Computed values

SiGe3S4 [C2] by SCAN (remark: doubtful: it includes the strain energy of another functional's geometry) => mixing enthalpy with respect to Imma SiS and Imma GeS 1.782 meV per atom
(0 0 1) Pd6CuGa5 surface [P2/m], slab thickness = 18.4 Å by PBEsol => E_vac − EF 4.77 eV
PtSSe [P3m1] by r²SCAN+rVV10 => lattice parameter a 3.638 Å, cell length c 15.78 Å
HfRhPtAl [I-4m2], Ga_Al defect, on 1 of 8 sublattice sites by AM05 => electronic DOS in a window of about ±0.4 eV centered on the Fermi energy 0.371 states/eV per atom
Rb4ICl7 [Amm2] by LDA (remark: doubtful) => electron band mass 1.08 m_0
(0 1 0) Nb2Te3 surface [P2_1/m], slab thickness = 7.2 Å by r²SCAN+SOC => electronic DOS in a window of about ±0.2 eV centered on the Fermi energy 0.575 states/eV per atom
Ca2CoIn8 [P4/mmm], neutral In interstitial, 33-atom cell, from the pure elements by PBEsol => ΔEf 1.65 eV
LaZrSi [P4/nmm] by r2SCAN => calculated bandgap energy 0.00 eV
ScRh3Si7 [R-3c], Zn substituting for Si (9-fold site), 1 in 28 by r2SCAN => lattice parameter a 7.554 Å, cell length c 19.56 Å, mean dopant–neighbour distance over the 9 closest atoms 2.607 Å, volumetric strain based on volume per atom 0.348 %
FeCoPd2AsP [I2_12_12_1] by OFR2 (remark: doubtful: it includes the strain energy of another functional's geometry) => enthalpy of formation -0.40 eV per atom
TaSn2PtSe8 [P3m1], P_Se defect (site 5 of 8), on 1 of 32 sublattice sites by HSE06 => electronic DOS in a window of about ±0.4 eV centered on the Fermi energy 0.200 states/eV per atom
In4PAs2Sb [P-42m], neutral Sb_As defect, 32-atom supercell, referenced to the pure elements by r²SCAN+SOC (remark: doubtful: it includes the strain energy of another functional's geometry) => ΔEf 0.38 eV
LaAu4 [I4/mmm] by HISS => electronic DOS in a window of about ±0.2 eV centered on the Fermi energy 0.290 states/eV per atom
(0 1 0) NbPdSi surface [Pnma], slab thickness = 3.7 Å by HSE12s => E_vac − EF 4.43 eV
CrPd6Zn [Pmmm], Pt substituting for Pd (next to 2 Cr, 8 Pd and 2 Zn), 1 in 24 by PBEsol => electronic DOS in a window of about ±0.4 eV centered on the Fermi energy 0.986 states/eV per atom, net magnetic moment of the simulation cell (spin only) 0.000 μB, highest spin magnetic moment among all atomic sites 2.722 μB
TiCoAl [P-62m] by PET-OMat-S (machine-learned potential) => isotropic shear modulus μ (Hill approximation) 58.90 GPa, modulus of elasticity (Hill average) 155.5 GPa, stiffness matrix element C11 214.3 GPa, stiffness matrix element C12 114.0 GPa, stiffness matrix element C13 118.7 GPa, stiffness matrix element C33 170.3 GPa
MgLa2GeO6 [R-3], Cu substituting for Mg, 1 in 4 by HSE06 (remark: doubtful) => calculated largest gap near EF 3.079 eV
TiTcCoSn [F-43m], (110) surface, 8.7 Å film by LDA => electronic DOS in a window of about ±0.2 eV centered on the Fermi energy 0.836 states/eV per atom
Sn3Ge2Se10 [C2/m], sheet, 1 layer by r2SCAN (remark: doubtful: it includes the strain energy of another functional's geometry) => enthalpy of formation -0.29 eV per atom
Ti4VAl [Amm2] by PET-MAD-S 1.6 (machine-learned potential) (remark: doubtful: the cell and its end members may not have kept one structure) => mixing enthalpy with respect to Cmmm V5Al and Cmmm Ti5Al 50.58 meV per atom
SrPt2CuSi2 [P-3m1], (10-10) surface, 10.8 Å film by HSEsol => E_vac − EF 4.57 eV
YAgPd6O8 [Pm-3] by HSE06 => calculated largest gap near EF 0.521 eV, calculated E_gap (HOMO-LUMO) 0.521 eV
MoWPt4 [P6/mmm] by PBEsol+DMFT => maximum PM-phase persistent d-shell moment 0.064 μB, maximum equal-time d-shell moment 1.785 μB, quasiparticle mass enhancement 1.031
Sr2Rh2GeSi [P4mm], neutral V_Sr defect (next to 4 Rh and 4 Si), 24 atoms/cell by r²SCAN+rVV10 => electronic DOS in a window of about ±0.4 eV centered on the Fermi energy 0.508 states/eV per atom
Fe5Ni6Si [C2/m], neutral V_Fe defect (next to 3 Fe, 8 Ni and 1 Si), 24-atom supercell, referenced to the pure elements by PET-OMat-S (machine-learned potential) => ΔEf 1.54 eV
GaAlNP [Cm], S_P defect (site 2 of 3), on 1 of 9 sublattice sites by HSE06 (remark: doubtful: it includes the strain energy of another functional's geometry) => energy of substitution -0.08 eV
(1 0 1) PdNiCu4 surface [P4/mmm], slab thickness = 10.2 Å by HSE06 => calculated bandgap energy 0.00 eV
YCuF6 [R-3] by r2SCAN => highest spin magnetic moment among all atomic sites 1.266 μB
(0 1 0) PdAg4Sn surface [C2/m], slab thickness = 8.5 Å by optB88-vdW => electronic DOS in a window of about ±0.2 eV centered on the Fermi energy 0.297 states/eV per atom
Cd5InHg2Zn4S12 [P3m1], dopants on mutually distant sites by r²SCAN+D3(BJ) (remark: doubtful: it includes the strain energy of another functional's geometry) => pair interaction energy E_int (negative values indicate attraction) 0.047 eV
(11-20) ZrTiAs2 surface [P-3m1], slab thickness = 3.7 Å by PBEsol => surface formation energy 1.24 J/m²
SrNiGa3 [I4mm] by WC => electronic DOS in a window of about ±0.4 eV centered on the Fermi energy 0.506 states/eV per atom